Formula & Space group & System & Theory & Formation energy [eV per atom] \\
\hline
BiIn₃Se₃Te₃ & - & nanosheet & DFT (PBEsol) & -0.31 \\
Pb₆SSe₅ & P2/m & - & SevenNet-l3i5 (machine-learned potential) & -0.56 \\